We ran GFN1-xTB (tight binding) on Al4NPAs2 (P-4m2) and found that its bulk modulus B is 69 GPa.

When ZrPtSi (P-62m) is calculated with DFT-r2SCAN, the bulk modulus B is 192 GPa.

We ran DFT-PBEsol on Pd2B (I4/mcm) (same cell size and shape as Co2B) and found that its bulk modulus B is 929 GPa.

We ran HSE06+D3 on TeAsBr (C2/m) and found that its bulk modulus B is 19 GPa.

We ran DFT-HSE06 on Mg4PdHg2 (R-3m) and found that its bulk modulus B is 56 GPa.

When PdO2F (C2221) (same cell size and shape as NiO2F) is calculated with DFT-PBEsol, the bulk modulus B is 246 GPa.

We ran SevenNet-0 (machine-learned potential) on Ag2ZnSiO4 (I-4) and found that its bulk modulus B is 100 GPa.

When Zr2NbMn2 (Immm) is calculated with DFT-HSE06, the bulk modulus B is 156 GPa.

When 1T-Sc2CCl2 is calculated with r2SCAN+D3(BJ), the bulk modulus B is 50 GPa.

When CoCu (Pmma) (P = 20 GPa) is calculated with EAM (force field), the bulk modulus B is 242 GPa.

When CrFeH (Pmma) is calculated with SevenNet-l3i5 (machine-learned potential), the bulk modulus B is 237 GPa.

As measured, InP (zincblende, F-43m) has a bulk modulus of 71.1 GPa (ultrasonic). When wurtzite indium phosphide is calculated with PET-OMat-S+D3(BJ) (machine-learned potential), the bulk modulus B is 64 GPa.

We ran optPBE-vdW on InGa3Sb2As2 (R3m) (at 8 GPa) and found that its bulk modulus B is 82 GPa.

We ran MACE-MPA-0 (machine-learned potential) on ordered SnCd1.5Hg1.5SeTe3 (P1) and found that its bulk modulus B is 22 GPa.

When Sn2TiSSe5 (P3m1) is calculated with DFT (LDA), the bulk modulus B is 38 GPa.

We ran DFT-PBEsol on YTiNi (Pnma) (same cell size and shape as ScTiNi) and found that its bulk modulus B is 147 GPa.